ErScO2Se [P21/m] was studied in HSE06 (remark: 4f levels left out), where its computed band-gap energy equals 3.29 eV. Within r2SCAN, HfZrGa<sub>2</sub> [Amm2] is found to have a n(Ga 4p) per atom summed over filled states of 2.4 and a Ga 4p-band center vs. E<sub>F</sub> (occupied states) of -2.58 eV. Co<sub>2</sub>Pt<sub>3</sub>Zn [P4/mmm] was studied in r2SCAN, where its reflectance at 450 nm equals 59 %, its reflectance at 550 nm equals 60 %, its reflectance at 633 nm equals 59 % and its reflectance at 650 nm equals 59 %. Within r2SCAN+rVV10, KHgAs [P63/mmc] is found to have a bare plasma frequency ω<sub>pl</sub> of 0.72 eV, a Fermi velocity v<sub>F</sub> (rms) of 3.99 ×10⁵ m/s, a figure of merit ρ<sub>0λ</sub> of 445 ×10⁻¹⁶ Ω m², an ω<sub>p</sub>,min of 0.14 eV, a maximum plasma energy ħω_p of 0.88 eV and a resistivity scaling figure of merit ρλ for the best axis of 306 ×10⁻¹⁶ Ω m². Rb<sub>3</sub>PrAc<sub>2</sub>Se<sub>6</sub> [C2/m] was studied in r2SCAN+rVV10, where its n(Rb 4p) per atom summed over filled states equals 6.0, its barycentre of the filled part of the Rb 4p band referenced to the valence band edge E<sub>v</sub> equals -10.03 eV, its n(Pr 5d) per atom summed over filled states equals 1.7, its n(Ac 6d) per atom summed over filled states equals 1.8, its n(Ac 5f) per atom summed over filled states equals 0.5 and its barycentre of the filled part of the Ac 5f band referenced to the valence band edge E<sub>v</sub> equals -1.87 eV. Mn<sub>2</sub>CrTaO<sub>6</sub> [R3] was studied in r2SCAN+U, where its 15 component of the elastic stiffness tensor in Voigt notation equals -4.4 GPa. Within r2SCAN, Ti<sub>2</sub>RhAl<sub>3</sub> [P6<sub>3</sub>/mmc] is found to have a computed band-gap energy of 0.00 eV. Ba<sub>2</sub>PdGa<sub>2</sub> [C2/m] was studied in r2SCAN, where its average QTAIM charge of Ba equals 1.12 e, its average QTAIM charge of Pd equals -1.08 e and its average QTAIM charge of Ga equals -0.58 e. PtPSe4 [C2/m] was studied in r2SCAN+rVV10, where its average imaginary part of the interband relative permittivity (800–2500 nm) equals 7.7. Within r2SCAN, double perovskite Sr<sub>2</sub>YIrO<sub>6</sub> [P2<sub>1</sub>/c] is found to have a modulus of the Ir atomic spin moment with SO coupling of 0.75 μ_B and a total spin mag. moment incl. SO coupling of 1.75 μB per formula unit. NbRu<sub>2</sub>P<sub>12</sub> [C2/c] was studied in r2SCAN, where its bare plasma frequency ω<sub>pl</sub> equals 1.57 eV, its Fermi velocity v<sub>F</sub> (rms) equals 2.58 ×10⁵ m/s, its figure of merit ρ<sub>0λ</sub> equals 56.3 ×10⁻¹⁶ Ω m², its ω<sub>p</sub>,min equals 1.35 eV, its maximum plasma energy ħω_p equals 1.73 eV and its resistivity scaling figure of merit ρλ for the best axis equals 41.6 ×10⁻¹⁶ Ω m². AgRh2Se4 [Fd-3m] was studied in r2SCAN, where its minimum rhodium–selenium bond distance d<sub>min</sub> equals 2.49 Å and its minimum silver–selenium bond distance d<sub>min</sub> equals 2.57 Å.